Simulation summary

## CsCdSb (space group P63mc)
MACE-MPA-0 (machine-learned potential) results
B0: 18 GPa

## Zr₄Mo₃ (space group C2/m)
EAM (force field) results
B0: 156 GPa

## Mn₄CoIr₇ (space group C2)
MACE-MPA-0 (machine-learned potential) results
remark: not the ground state
B0: 234 GPa

## Nb₂Co₃Sn₂ (space group R3m)
PET-OMat-S (machine-learned potential) results
B0: 164 GPa

## Ca₂Bi₂S₇ (space group Imma)
MACE-MPA-0 (machine-learned potential) results
B0: 58 GPa

## Hg2GaAlCl4 (space group Cm)
DFT (PBEsol) results
B0: 11 GPa

## RhIn2 (space group Fm-3m)
DFT (PBEsol) results
B0: 108 GPa

## CdCoSe₂ (space group P-4m2)
DFT-LDA results
remark: not the ground state
B0: 27 GPa